When the Mg–C complex (Mg_Si–C_O) in alpha-quartz SiO2 (P3_221) (charge -1, spin 1/2, about C1 symmetry, nucleus: O with 2 Si at 1.59 to 1.63 Å, 2.87 Å from the atom with the most spin) is calculated with HSE, the net p spin on the atom (in its PAW sphere) is 0.010 electrons.
We ran HSE on As incorporated on the O sublattice in corundum (Al2O3) (charge 0, spin 1/2, about C2 symmetry, nucleus: O with 4 Al at 1.88 to 1.98 Å, 2.77 Å from the atom with the most spin, mean of 2 alike) and found that its net p spin on the atom (in its PAW sphere) is 0.043 electrons.
We ran HSE on Ni incorporated on the Hf sublattice in baddeleyite-type HfO2 (charge -2, spin 1, about C1 symmetry, nucleus: O with 1 Ni at 1.97 Å and 2 Hf at 1.97 to 2.06 Å, 1.97 Å from the atom with the most spin) and found that its net p spin on the atom (in its PAW sphere) is 0.039 electrons.